First-principles data

Within DFT-PBEsol, the neutral Hf vacancy (V_Hf) (site 2 of 3) in trigonal NbTa2Hf3N6 (space group P3m1, no. 156) (48-atom cell, from the pure elements) is found to have an energy of formation of 2.71 eV.
monoclinic Ni8Co3 (space group C2/m, no. 12) was studied in DFT (LDA), where its mean density of states in a window of roughly ±0.4 eV centred on EF equals 1.335 states/eV per atom, its spin polarisation in the vicinity of the Fermi level equals -63.53 % and its largest atomic spin magnetic moment equals 1.630 μB.
Au substituting for Mo in A15 Mo3Sn (space group Pm-3n) (1 in 24) was studied in rev-vdW-DF2 (remark: doubtful: it includes the strain energy of another functional's geometry), where its substitution energy equals 1.42 eV.
Zn substituting for Al (Zn_Al) in trigonal AlInB4N6 (space group P3m1, no. 156) (1 in 4) was studied in PET-OMat-S (machine-learned potential), where its substitution energy equals 3.44 eV.
Within DFT-PBEsol, a (100) film of CaRuCuSi2 (about 8 Å thick, with La for the outermost Ca) is found to have a WF of 3.75 eV.
Within DFT-r2SCAN, a (11-20) film of AlAuTi (about 11 Å thick, with Sn for the outermost Al) (remark: doubtful) is found to have a net magnetic moment μ of 0.06 μ_B/atom.
Within DFT-HSE06, trigonal AlGaAs2 (space group P3m1, no. 156) is found to have a calculated largest energy gap near the Fermi level of 1.702 eV and a calculated HOMO-LUMO gap of 1.702 eV.
Bi substituting for Si in Cu2ZnSiSe4 (space group Pmn21) (1 in 4) was studied in DFT-r2SCAN, where its substitution energy equals 1.56 eV.